Calculated properties

WGeSi in I4mm, (110) surface, 9.3 Å film
functional: DFT-PBE
work function: 4.4 eV

TaW6 (001) surface in C2/m, No. 12, 21.1 Å thick
functional: DFT-PBE
work function: 3.5 eV

TaNbWC3 in Imm2, (010) surface, 4.4 Å film
functional: RPBE
work function: 3.5 eV

MnAs in Pnma, (100) surface, 10.8 Å film
functional: DFT-PBE
work function: 4.8 eV

Pt3S2Se4 (010) surface in C2/m, No. 12, 22.2 Å thick
functional: DFT-PBE
work function: 5.1 eV

Au3AgIn in P3m1, (11-20) surface, 9.2 Å film
functional: DFT-r2SCAN
work function: 4.6 eV

nickel monosilicide, (001) surface slab, thickness ≈ 11 Å, Pt substituted for the outermost Ni
functional: DFT-PBE
work function: 4.8 eV

galena (lead sulphide), (110) slab, 10.6 Å thick
functional: DFT-PBEsol
work function: 4.2 eV
lab value: PbS (Fm-3m): work function 4.8 eV

TaMoSe4 in Cm, No. 8, two-dimensional crystal, 1 ML
functional: PBE+D3(BJ)
work function: 5.4 eV

molybdenum diarsenide (100) surface in C2/m, No. 12, 3.9 Å thick
functional: DFT-r2SCAN
work function: 4.5 eV

CoAg in P-6m2, (11-20) surface, 8.1 Å film
functional: DFT-PBE
work function: 4.2 eV

CGeSi4 (010) surface in Imm2, No. 44, 7.2 Å thick
functional: rev-vdW-DF2
work function: 4.9 eV